Formula, Space group, Case, Functional, Remark, Result
CaMg2Bi2, P-3m1, holes, r²SCAN + SOC, "The undoped crystal's own electrons and holes change the coefficient by 10 μV/K or more up to 10¹⁸ per cm³ at 600 K and up to 10¹⁹ at 900 K, and the second set's often at heavier doping and lower temperature too. Those values hang on the gap, and on giving electrons and holes the same relaxation time. r2SCAN usually makes a gap too narrow. HSE06 gives these bands a gap of 0.51 eV", "Seebeck coefficient (1e+18 cm⁻³ doping, 600 K) 380 μV K⁻¹; Seebeck coefficient (1e+19 cm⁻³ doping, 600 K) 264 μV K⁻¹; Seebeck coefficient (1e+20 cm⁻³ doping, 600 K) 115 μV K⁻¹"
cubic perovskite CdCsF3, Pm-3m, electron carriers, HSE06 + SOC, -, "Seebeck coefficient (1e+18 cm⁻³ doping, 600 K) -472 μV K⁻¹; Seebeck coefficient (1e+19 cm⁻³ doping, 600 K) -277 μV K⁻¹; Seebeck coefficient (1e+20 cm⁻³ doping, 600 K) -108 μV K⁻¹"
InZnAsSe, R3m, electron carriers, HSE06 + SOC, -, "Seebeck coefficient (1e+18 cm⁻³ doping, 600 K) -274 μV K⁻¹; Seebeck coefficient (1e+19 cm⁻³ doping, 600 K) -112 μV K⁻¹"
orthorhombic-I HfO2, Pbca, electrons, r²SCAN + SOC, -, "Seebeck coefficient (1e+18 cm⁻³ doping, 600 K) -723 μV K⁻¹; Seebeck coefficient (1e+19 cm⁻³ doping, 600 K) -525 μV K⁻¹; Seebeck coefficient (1e+20 cm⁻³ doping, 600 K) -327 μV K⁻¹; Seebeck coefficient (1e+21 cm⁻³ doping, 600 K) -139 μV K⁻¹"